Computed values

With r²SCAN, we obtain for orthorhombic GePt a mass density of 13.54 g cm⁻³, a decomposition energy ΔE_d (compound minus competing phases) of -32 meV atom⁻¹, a cohesive energy (E_coh) of 5.25 eV/atom and an electronic DOS g(E_F) of 0.24 per eV per atom. Calculations on trigonal Cd2Ti3 (space group P-3m1) with r²SCAN yield a mass density of 6.53 g cm⁻³, a decomposition energy ΔE_d (compound minus competing phases) of 101 meV atom⁻¹, a cohesive energy (E_coh) of 3.22 eV/atom and an electronic DOS g(E_F) of 0.67 per eV per atom. With r²SCAN, we obtain for Y2Hf5Be12 (space group R-3m) a mass density of 6.94 g cm⁻³ and a cohesive energy (E_coh) of 4.66 eV/atom. With LDA, we obtain for Zn2GaSe3Br (space group P1) a mass density of 5.28 g cm⁻³.